DFT results

formula, space group, functional, remark, formation energy per atom [eV per atom], experimental value
Pb3Ga5, C222, DFT-PBEsol, -, 0.1, -
ScAlO3, R3m, MACE-MPA-0 (machine-learned potential), -, -3.4, -
ZnCdSeTe, Pmm2, DFT-PBE, -, -0.5, -
InGaGe, P63/mmc, DFT-PBEsol, -, 0.1, -
Ti₃IrSi₄, Pm, DFT-PBEsol, -, -0.7, -
In₂Al₂PSbAs₂, C2, PET-OMAD-S (machine-learned potential), -, -0.3, -
BaGa5, P6/mmm, DFT-PBE, -, -0.3, -
In2O3, Pbca, optB88-vdW, doubtful: it includes the strain energy of another functional's geometry, -1.8, "In2O3 (bixbyite, Ia-3): formation enthalpy = -926 kJ/mol"
NbMoS₄, P6̄m2, PET-OMAD-S (machine-learned potential), doubtful: it includes the strain energy of another functional's geometry, -1.0, -
SnSi7, Cm, DFT-PBEsol, -, 0.1, -
TiNbC₂, Fd3̄m, DFT-PBEsol, -, -0.8, -
TiSiC₂, R3m, DFT-PBE, doubtful: it includes the strain energy of another functional's geometry, -0.1, -
AuPb2Sn2, Ccc2, rev-vdW-DF2, -, 0.0, -
CoPdNi₂Ge₄, Pm, DFT-PBE, doubtful: it includes the strain energy of another functional's geometry, -0.3, -
GeBiSbTe₄, I4̄m2, DFT-PBEsol, -, 0.0, -
Pt₂SSe₂Te, P3m1, rev-vdW-DF2, -, 0.0, -